Within DFT-HSE06, F adatom defect on a suspended 1T-HfS2 monolayer (remark: such sites, shapes and spins missed their lab check) is found to have a height of fluorine above the surface atomic plane of the 2D layer (charge state -1) of 1.26 Å and a Bader (QTAIM) charge of the F atom, q = -1 of -0.71 e. Within DFT-HSE06, F adatom on free-standing monolayer SnO (remark: such sites, shapes and spins missed their lab check) is found to have a height of fluorine above the surface atomic plane of the 2D layer (charge state 0) of 1.11 Å, a Bader (QTAIM) charge of the F atom, q = 0 of -0.80 e, a N_↑ − N_↓ (q = -1) of 0.0 Bohr magnetons, a d_NN(F–Sn), q = -1 of 2.06 Å, a height of fluorine above the surface atomic plane of the 2D layer (charge state -1) of 1.12 Å and a Bader (QTAIM) charge of the F atom, q = -1 of -0.83 e.